According to DFT-r2SCAN, orthorhombic perovskite NdScO3 has an enthalpy of formation of -3.79 eV atom⁻¹.
At the rev-vdW-DF2 level, Sn15SiH64 in P1 shows an enthalpy of formation of 0.25 eV atom⁻¹.
At the r2SCAN+U+rVV10 level, BaPr2NiO5 in Immm shows an enthalpy of formation of -2.97 eV atom⁻¹.
At the r2SCANh level, Lu6ZnIn5O18 in Cm shows an enthalpy of formation of -2.77 eV atom⁻¹.
According to HSE06+D3, K2GeAs2 in Ibam has an enthalpy of formation of -0.47 eV atom⁻¹.
At the r2SCAN+rVV10 level, HfRh3B in Pm-3m shows an enthalpy of formation of -0.81 eV atom⁻¹.
According to r2SCAN+rVV10, Cs2HgSnTe4 in I-42m has an enthalpy of formation of -0.73 eV atom⁻¹.
According to DFT-r2SCAN, Tm6NpO12 in R-3 has an enthalpy of formation of -3.88 eV atom⁻¹.
At the DFT-r2SCAN level, Cr4Al in I4/mmm shows an enthalpy of formation of -0.08 eV atom⁻¹.
At the HSE06+D3 level, CuCdGaS3 in C222_1 shows an enthalpy of formation of -0.71 eV atom⁻¹.
At the DFT-r2SCAN level, Bi4Rh3IrS4 in R3 shows an enthalpy of formation of -0.46 eV atom⁻¹.
At the DFT-r2SCAN level, Mn2Co5SiB2 in P4/mbm shows an enthalpy of formation of -0.35 eV atom⁻¹.
According to DFT-r2SCAN, Ti5TaC5 in Cm has an enthalpy of formation of -0.98 eV atom⁻¹.
At the DFT-HSE06 level, ScAl7N8 in Cm shows an enthalpy of formation of -1.50 eV atom⁻¹.
According to DFT-r2SCAN, Zr2ZnGa2 in P4/mbm has an enthalpy of formation of -0.57 eV atom⁻¹.
At the DFT-r2SCAN level, Nb3Ni3C in Fd-3m shows an enthalpy of formation of -0.33 eV atom⁻¹.